[HSE06] Y2WO4(TeO3)2 in C2/c: calculated E_gap = 4.6 eV
[HSE06] Cu2MnCr3Se8 in R-3m: calculated E_gap = 0.0 eV
[HSE06] Ca2GeTe4 in Pnma: calculated E_gap = 1.5 eV
[HSE06] K3Li2HgF9 in P-3m1: calculated E_gap = 1.2 eV
[HSE06] AgBi2F11 in Ibam: calculated E_gap = 0.2 eV
[r²SCAN] Ca2BiTaO6 in P21/m: calculated E_gap = 2.0 eV
[HSE06] RbCrF6 in R-3: calculated E_gap = 2.8 eV
[HSE06] Rb3Ca4F12 in Im-3: calculated E_gap = 0.0 eV
[HSE06] CuGaGeTe4 in I-4: calculated E_gap = 0.8 eV
[HSE06] Zn2GeF6 in P-31m: calculated E_gap = 4.9 eV
[r²SCAN] PaRu3H in Pm-3m: calculated E_gap = 0.0 eV
[HSE06] Ag3CuF6 in P21/c: calculated E_gap = 1.6 eV
[HSE06] Rb2PtBr2F4 in I4/mmm: calculated E_gap = 2.8 eV
[r2SCAN+rVV10] NaLiPbSe2 in C2/m: calculated E_gap = 1.8 eV
[r²SCAN] Cs2RbIn9 in I-4m2: calculated E_gap = 0.2 eV
[r²SCAN] Mg2GaBi in P4/mmm: calculated E_gap = 0.0 eV